Task: estimate the HSE result for hexagonal Ta3Hf3GeSi2 (P-62m, hexagonal) (remark: doubtful: it includes the strain energy of another functional's geometry).
Answer: formation enthalpy -0.49 eV atom⁻¹

Task: estimate the RPA@r²SCAN result for tetragonal HgPbTe2 (P-4m2, tetragonal).
Answer: formation enthalpy -0.08 eV atom⁻¹